* step AlF(ad) + H(ad) → HF(ad) + Al(ad) on the Mo (111) facet: RPBE//rev-vdW-DF2 (remark: this method puts whole depositions too far uphill) reaction energy relative to isolated adsorbed species, without coadsorbate interactions 1.60 eV
* polar dissociation of an isolated GeH(OH) molecule to Ge(OH)⁺ and H⁻ by electron impact: B2GP-PLYP-D3(BJ)//ωB97X-D3(BJ) (remark: not checked against measurements) thermochemical threshold at 0 K 9.09 eV